Calculated properties

double perovskite Ba2MnWO6 (Fm-3m)
functional: r²SCAN with spin-orbit coupling in second variation
orbital moment of the most magnetic atom in r2SCAN: 0.009 μB

FeSb3 (Im-3)
functional: r²SCAN with spin-orbit coupling in second variation
orbital moment of the most magnetic atom in r2SCAN: 0.065 μB

Fe$_{2}$NiIr (#123)
functional: r²SCAN with spin-orbit coupling in second variation
orbital moment of the most magnetic atom in r2SCAN: 0.071 μB

ThMnSi (P4/nmm)
functional: r²SCAN with spin-orbit coupling in second variation
orbital moment of the most magnetic atom in r2SCAN: -0.018 μB

Cs2KCrF6 (Fm-3m)
functional: r²SCAN with spin-orbit coupling in second variation
orbital moment of the most magnetic atom in r2SCAN: -0.025 μB

rubidium manganese bromide (#63)
functional: r²SCAN with spin-orbit coupling in second variation
orbital moment of the most magnetic atom in r2SCAN: 0.008 μB